Within DFT-r2SCAN, the CsCl-type RuAl(110) / about 10 Å of melt-quenched Ta2N / CsCl-type RuAl(110) junction (lowest-E of 3 small models, layers in order from the bottom up, parallel close-packed rows) (remark: a learned potential made the glass; the film has at least partly crystallized) is found to have a net Bader charge per area of the lower RuAl of -3.7 e/nm², a net Bader charge per area of the Ta2N of 5.4 e/nm² and a net Bader charge per area of the upper RuAl of -1.7 e/nm².